First-principles data

Formula, Space group, Case, Method, Remark, Surface energy [J/m^2]
Ti2VSi2, P4/mbm, "(100)-oriented surface, t_film = 9.6 Å", PBEsol, -, 2.8
NpAs2, P4/nmm, "(100) surface, 7.8 Å film", LDA, doubtful: it includes the strain energy of another functional's geometry, 1.6
TaNb2C3, P4/nmm, "(100)-oriented surface, t_film = 7.9 Å", HISS+SOC, doubtful: it includes the strain energy of another functional's geometry, 3.6
CdZn2O3, I-4m2, "(100)-oriented surface, t_film = 5.0 Å", WC, doubtful: it includes the strain energy of another functional's geometry, 1.2
dinickel silicide (Ni2Si), P-62m, "(10-10)-oriented surface, t_film = 16.6 Å", HSE03, doubtful: it includes the strain energy of another functional's geometry, 2.2
InAl4N5, I-4, "(100)-oriented surface, t_film = 10.6 Å", r2SCAN, -, 3.6
SrPt4Ga2, P42/mnm, "(001) surface, 10.0 Å film", r2SCAN, -, 1.5
La5Se4S, I4/mmm, "(110)-oriented surface, t_film = 12.0 Å", r2SCAN, -, 0.6
TaMoN, Cm, "(010)-oriented surface, t_film = 5.9 Å", r2SCAN+D3(BJ), "doubtful: the cells may differ in a second way, such as a distortion that only some of them made, so their differences needn't come from the stated change", 3.1
SrCo4Ge6, I-42m, "(001) surface, 4.3 Å film", SevenNet-0 (machine-learned potential), -, 0.8
V3Cr3Ge2, R32, "(10-10)-oriented surface, t_film = 9.4 Å", r2SCAN, -, 2.8
YNi4Sn6, I-42m, "(001) surface, 9.3 Å film", LDA, -, 0.8
MgZrN2, I41/amd, "(110) surface, 7.9 Å film", PET-OMAD-S (machine-learned potential), -, 2.7
VNiGe, Pnma, "(110) surface, 7.7 Å film", HSE06, doubtful: it includes the strain energy of another functional's geometry, 2.2
Mg2Cd3S5, R-3m, "(11-20)-oriented surface, t_film = 7.5 Å", SevenNet-l3i5 (machine-learned potential), -, 0.6
Y3Ru2Au, P4/mmm, "(110)-oriented surface, t_film = 7.2 Å", HISS, doubtful: it includes the strain energy of another functional's geometry, 1.6
Sc2Cu2Sn, P4/mbm, "(100)-oriented surface, t_film = 7.1 Å", N12, -, 1.5
MnPdNiGa, I-4m2, "(100)-oriented surface, t_film = 5.7 Å", HISS, doubtful: it includes the strain energy of another functional's geometry, 1.6
ZrInSn, Cmcm, "(001)-oriented surface, t_film = 6.2 Å", LDA, doubtful: it includes the strain energy of another functional's geometry, 1.4
Fe6CoPd5, Immm, "(001)-oriented surface, t_film = 11.2 Å", PBEsol, -, 2.1
NiAgZn4, C2/m, "(100)-oriented surface, t_film = 17.2 Å", HSE06, doubtful: it includes the strain energy of another functional's geometry, 0.9
Zr2Sn, Pnma, "(100)-oriented surface, t_film = 8.9 Å", PBEsol, -, 1.8
MgHg4Te5, R3m, "(010)-oriented surface, t_film = 9.2 Å", r2SCAN+D4, doubtful: it includes the strain energy of another functional's geometry, 0.3
Ca4S3, R-3m, "(10-11)-oriented surface, t_film = 3.4 Å", PET-OMat-S (machine-learned potential), -, 0.6
La3NPBi, P2_1/m, "(010)-oriented surface, t_film = 4.3 Å", PET-OMat-S (machine-learned potential), -, 0.6
Sc5Ru4Pt, P4/mmm, "(101)-oriented surface, t_film = 12.5 Å", PBEsol, -, 2.4
Bi2InSbTe6, Imm2, "(010) surface, 9.5 Å film", BEEF-vdW, doubtful: it includes the strain energy of another functional's geometry, 0.2
Sr2Ni3, P-3m1, "(10-10) surface, 3.5 Å film", TM, doubtful: it includes the strain energy of another functional's geometry, 1.3
TaAlN2, P3m1, "(11-20)-oriented surface, t_film = 9.3 Å", AM05, doubtful: it includes the strain energy of another functional's geometry, 1.3
K3Cl2I, P-3m1, "(11-20) surface, 11.4 Å film", r2SCAN+D3(BJ), -, 0.3
MgZnO2, P-4m2, "(100)-oriented surface, t_film = 11.3 Å", r2SCAN, -, 1.3
ZrMo2SiC4, P3m1, "(11-20) surface, 3.4 Å film", PBEsol, -, 2.0